Simulation summary

DFT-r2SCAN gives lithium metaplumbate (C2/c) a theoretical bandgap energy of 1.6 eV.
DFT-r2SCAN predicts that AgDySn(101̄0) surface (P6₃mc) (4.1 Å film) has a surface energy γ of 1.1 J m-2.
v2-sregTM gives neutral antisite Zn on the Pt sublattice (Zn_Pt) (site 3 of 3) in PdPt₅Zn₂ (Pbam) (32-atom cell) a density of states N(E) averaged over approximately EF ± 0.4 eV of 0.746 states/eV per atom.
DFT-HSE06 predicts that substitutional Mn on the vanadium site (Mn_V) in wolframite-type indium orthovanadate (1 in 4) (remark: doubtful: it includes the strain energy of another functional's geometry) has a ΔE_sub of 5.1 eV.
DFT-r2SCAN gives a neutral vacancy on the Ca sublattice (V_Ca) in Ca₆Mg₂N (Fm3̄m) (36-atom cell) a mean outward relaxation of the nearest neighbours around the defect of 0.227 Å and a maximum displacement of a host atom from its unrelaxed position of 0.227 Å.
r²SCAN+D3(BJ)-ATM predicts that Ag₄Cu₄O₅P (C2) (far pair) (remark: doubtful: the cells may be in different spin or electronic states, so their differences needn't come from the stated change) has a density of states N(E) averaged over approximately EF ± 0.4 eV of 0.280 states/eV per atom and a pair interaction energy E_int (negative values indicate attraction) of -0.722 eV.
DFT-r2SCAN gives Au₃InSb₂ (Cmcm) a mean atomic volume of 23 Å³ per atom.
BLYP gives the (10-11) surface of Mg2ScPd2 (P-3m1) (12.7 Å film) a density of states N(E) averaged over approximately EF ± 0.2 eV of 0.584 states/eV per atom.